Calculated properties

H/Si(100)-(2×1) (1 ML, one H per dimer atom), C atom (in C5H7CuO2; bonded to O and 2 C; one of 2 alike) of the adsorbed product of the step Si-H* + Cu(acac)2 → Si-Cu(acac)* + Hacac, adsorption density 0.85 nm⁻²
functional: r2SCAN ΔSCF on r2SCAN+rVV10 geometries
remark: its lab check passed, but had no case like this; the product may have lower forms; less sure, as electrons probably drifted into a level that the hole pulls down
C 1s core ionization energy (relative to the vacuum level of the surface with no adsorbate, calibrated using one experimental peak): 291.14 eV

InP in F-43m, In vacancy at the P core of the 90° Shockley partial, Burgers vector 1/6⟨112⟩, line along ⟨110⟩, glide plane (111), core structure: glide set, with the double-period reconstruction, one defect per 16.7 Å of line
functional: r²SCAN
remark: this method missed its lab check in Si; includes the potential of a charged line, which depends on the cell; a neighbour fills the vacancy at the core or in the bulk
defect–dislocation binding energy at E_F = E_V + 0.49 eV, positive for attraction: 1.51 eV
defect–dislocation binding energy at E_F = E_V + 1.03 eV, positive for attraction: 1.83 eV

a 5-atom Ti cluster on bare monoclinic HfO2(-111), lowest form found, unreacted with the surface
functional: rev-vdW-DF2
remark: the same calculation in r2SCAN+rVV10 missed its lab check; rests on an intact structure that is metastable against reacting with the surface
−E_form per atom of the adsorbed cluster, relative to isolated adatoms (positive = stable): 1.25 eV
adatom detachment energy (one atom, final state an isolated adatom): 1.45 eV
E_3 + E_2 − E_N (adsorbed clusters, N the total number of atoms): 1.79 eV

amorphous In-Ga-Zn oxide (In:Ga:Zn = 3:1:1), In atom (bonded to 5 O; 3.39 Å from the defect) at interstitial H (charge -1; as H on metal; nearest metals Ga at 1.8 Å, In at 1.9 Å, Zn at 3.0 Å, In at 3.4 Å and In at 3.4 Å)
functional: r²SCAN
remark: not checked against measurements; a learned potential made the glass; usually not the lowest form at this charge; without the cell's charged background, about 0.2 eV higher per unit of positive charge; with the core hole its sign may differ
ΔE_B(In 1s, initial state) with respect to the pristine-film In average: 0.28 eV
initial-state contribution to the In 1s binding energy shift, referenced to the same atom with no defect present: 0.02 eV

β-Si3N4(0001) with 6.0 NH2 and 6.0 NH per nm², band of the Si-N stretch of NH2 bonded to Si (3 modes per cell) at the reacting site before the step N-H* + Ru(EtCp)(dmpd) → N-Ru(EtCp)* + Hdmpd (dmpd = 2,4-dimethylpentadienyl), 1.5 nm² cell
functional: r2SCAN+rVV10
remark: such values missed their lab check in r2SCAN+rVV10
harmonic vibrational frequency (intensity-weighted average): 836 cm^-1
harmonic freq. (deuterated, H → D): 795 cm^-1

monoclinic Ga2O3, (Va_O–Al_Ga) defect complex, Ga site with 6 O neighbours at a mean 2.00 Å and O site with 3 Ga neighbours at a mean 1.87 Å, magnetic moment 1 μ_B at q = +1 and 0 μ_B at q = 0, metastable configuration at q = +1
functional: HISS + one-dimensional multiphonon theory with HSE06 coupling
remark: one charge is never the lowest (negative U); the pair isn't bound at some charges; the host also self-traps holes; such values missed their lab check badly, and real capture can be far faster
direct multiphonon hole capture cross-section at 300 K, charge state 0: 6.9e-19 cm²

α-Al2O3 in R-3c, Mo_i defect, charge +1, spin 1/2, about Ci symmetry, nucleus: Al with 6 O at 1.84 to 1.97 Å, 3.69 Å from the atom with the most spin, mean of 2 alike
functional: r2SCAN on HSE06 geometries
remark: the isotropic part lacks core polarization
isotropic hyperfine parameter a for ²⁷Al: 9.42 MHz
b(²⁷Al) = (A_∥ − A_iso)/2: 0.84 MHz

GaAs, Os_Ga defect, overall spin moment 1 μB when the defect charge is 0, 2 μB when it is -1
functional: HSE06
remark: the spin is unsure
(0/−) thermodynamic transition level above the valence band edge: 1.22 eV
(0/−) thermodynamic transition level below the conduction band edge: 0.13 eV

amorphous InGaZnO4 (cooled at 3 K/ps), metal with a share of the trapped electrons at interstitial H (charge -1; with two electrons trapped on metals)
functional: LAK on r2SCAN geometries
remark: such values missed their lab check; a learned potential made the glass; some sites may ionize in a larger cell; most sites include a lasting rearrangement of the glass; most sites are probably less stable than at charge +1
absolute ⁷¹Ga C_Q (highest of 11 sites where that metal is Ga): 29.9 MHz
1σ variability of the ⁷¹Ga QCC magnitude (C_Q) among 11 Ga sites: 6.5 MHz

(001)-oriented polar orthorhombic ZrO2 (space group Pca2_1) between short-circuited (110)-oriented molybdenum electrodes, 8 cation planes thick, bcc Mo strained to fit the film, abrupt single-domain model, polarization counted from cubic fluorite, with 1/2 F added for each outermost cation at its top interface
functional: PBEsol on r2SCAN+rVV10 geometries
remark: not checked against measurements; such voltages were far off in lab checks, mostly with the wrong sign
V_built-in (top-electrode minus bottom-electrode electron barrier, zero electric displacement): 0.08 V

a vacancy of B beside O on N's site in free-standing monolayer h-BN
functional: HSE06
remark: may be a broken-symmetry spin state; such sites, shapes and spins missed their lab check
μ_spin, net, at charge 0: 0.0 μ_B

4H-SiC(0001), with one OH on each top Si atom, C atom (bonded to 3 H and Al; one of 3 alike) of intact adsorbed AlMe3, coverage 1.02 per nm²
functional: r2SCAN ΔSCF on r2SCAN+rVV10 geometries
remark: its lab check passed, but had no case like this; an idealized termination
C 1s core ionization energy (relative to the vacuum level of the surface with no adsorbate, calibrated using one experimental peak): 287.59 eV
C 1s relative binding energy (substrate line set to zero): -0.06 eV
initial-state component of the C 1s binding energy shift with respect to the substrate line: -1.79 eV
final-state contribution to the C 1s core-level shift relative to the substrate peak: 1.73 eV

5 Ti(N(CH3)2)4 + 2 Si2Cl6 → Ti5Si4 + 20 CH3NCH2 + 4 H2 + 12 HCl (Ti5Si4 solid, all other species gaseous)
functional: ωB97M-V with measured sublimation enthalpies and rev-vdW-DF2's formation energy of the solid
remark: this method missed its lab check
ΔH_r at 298 K: 28.23 eV

first intermediate in the aqueous cleavage of the Ge-Si bond of Ge(OH)-Si at a corner of a ten-atom cage cut from silicon and capped with H, as on a (111) face, with Si elsewhere (a cluster model of SiGe) by OH⁻, 3 further explicit waters, etchant at 1 mol/L, associative path; at this point: adduct
functional: B3LYP-D4/C-PCM
Ge–Si_LG distance (LG: leaving group): 2.408 Å

thermal ALD of Cu on Cu(111) from Cu(acac)2, then H2O2, doses: 10 Pa for 2 s then 100 Pa for 10 s, with 5 s purges, acac: acetylacetonate
functional: a mean-field microkinetic model on RPBE//rev-vdW-DF2 (worse than guessing on published processes)
remark: this model missed its lab check; the precursor already loosens a ligand as it lands; the model has no sink for the precursor's carbon, so any that stays limits growth; saturation is unsure, as dense layers rebuild the surface; no growth of Cu, with solid Cu2O favoured; that may be false, as this functional puts deposition too far uphill
net Cu atom uptake per ALD cycle at 200 °C: 0.00 atoms/nm²
net Cu atom uptake per ALD cycle at 300 °C: 0.00 atoms/nm²

near-interface In_Hf in an a-HfO2/a-InGa3Zn2O8 stack, z = 1.8 Å into a-HfO2 (z = 0 at interface 1), bonding neighbors: 6 O
functional: HSE06
remark: one site in one model; involves a charge at which the stack's own anions bond to each other; this method missed its lab check; includes rebonding
ΔQ (+1/-1): 17.0 amu^½ Å

polar orthorhombic (Pca21) Hf0.5Zr0.5O2 with Sc on 3.12% of the cation sites and P on 3.12% of the cation sites, cell relaxed to zero stress, single Hf15Zr15ScPO64 SQS, all units switched together through Pbcm, oxygen penetrating the cation planes
functional: HSE06 on r2SCAN+rVV10 geometries
calculated band gap (at the transition state): 5.3 eV

reaction of Mo(CH2CHCH2)4 with HCl to form Mo(CH2CHCH2)3Cl and CH3CHCH2 in the gas phase
functional: ωB97X-D3(BJ)
entropy of reaction at 298 K and 1 bar: 80.1 J/(mol K)
ZPE contribution to the enthalpy of reaction: 0.4 kJ/mol

ferroelectric LiTaO3, Ce_Ta defect
functional: HSE06
Ce–O nearest-neighbour bond length for charge -2: 2.22 Å
off-centre displacement of the Ce atom at charge -2: 0.11 Å

bixbyite In2O3 in Ia-3, (H_i–C_O) defect complex, overall spin moment 1 μB when the defect charge is +2, 0 μB when it is +1
functional: HSE06
remark: it has rearranged away from the named sites; one charge is never the lowest (negative U); a lower electronic state was found; the host also self-traps holes; such energies were too low in their lab check
E_em^vert (h⁺ capture, initial q = +1): 1.13 eV

amorphous gallium-zinc oxide (1:1 Ga:Zn), O atom (neighbours Ga at 1.91 Å (which has 4 O), Ga at 1.92 Å (4 O), Ga at 1.98 Å (4 O); 2.19 Å from the defect) at an O vacancy (charge +2; the missing O was bonded to 3 Ga; nearest metals Ga at 1.8 Å, Ga at 1.8 Å, Ga at 2.3 Å, Zn at 3.3 Å and Zn at 3.4 Å)
functional: r2SCAN with a full core hole
remark: such values missed their lab check; a learned potential made the glass; includes a lasting rearrangement of the glass
O K-edge NEXAFS onset shift referenced to the same atom without the defect: 0.18 eV
defect-induced shift of the same atom's O K-edge absorption centroid: -0.35 eV

interstitial O near the interface of amorphous HfO2 on amorphous In2O3, 1.0 Å into the amorphous In2O3 from interface 1, bonded to 1 Hf + 2 In at charge +2, bonded to 2 Hf + 2 In at charge -2
functional: HSE06
remark: one site in one model; the defect moves or rebonds away from this site
net magnetic moment (spin only) in charge state +2: 0.00 μ_B
shortest bond length of the O atom, to Hf, charge state +2: 2.024 Å
IAO atomic charge of O for the defect in charge state +2: -0.80 e

Ta(110) surface, no adsorbates or surface termination groups, reaction NH2* → NH* + H* (ligand's decomposition on a metal; following NH3 → NH2* + H), in-plane supercell area 1.23 nm²
functional: r2SCAN+rVV10
remark: not checked against measurements
reaction energy (ΔE_rxn): -1.73 eV
reaction energy for forming the product at the most favourable site found: -1.88 eV

gaseous SeH(NiPr2)⁻, doublet, in loosely held pieces, anion of: (diisopropylamido)hydridoselenium
functional: ωB97X-D3(BJ)
ZPE: 5.409 eV